Computed values

At the r2SCAN+rVV10 with HSE06 band edges level, a FeCo(110) (Pm-3m)/MoO3(100) (Pnma) Schottky contact (remark: this method failed a lab check: a barrier's change between two metals on one substrate) shows an electron barrier of 0.225 eV and a hole barrier of 2.98 eV.

According to r2SCAN+rVV10 with HSE06 band edges, a MoB2(01-12) (R-3m)/AlSb(110) (F-43m) Schottky contact (remark: this method failed a lab check: a barrier's change between two metals on one substrate) has an electron barrier of 1.39 eV and a hole barrier of 0.167 eV.